{"formula": "Si-terminated bare CoSi2(111) surface (outermost trilayer Si-Co-Si)", "case": "surface Co atom (bonded to 7 Si, and to Cl of the adsorbate; 0.5 Å below the adsorbate-free surface's top heavy atom) beside reacted GeCl4 (split into Cl3Ge (on Co and Si) and Cl (on Co and Si)), coverage 0.91 × 10¹⁴ cm⁻²", "xc": "RPBE ΔSCF on r2SCAN+rVV10 geometries", "remark": "its lab check passed, but had no case like this; its calibration, in a metal, may not carry over; other products may be lower", "BE(Co 2p3/2) relative to the Fermi edge with single-line experimental calibration [eV]": 778.36}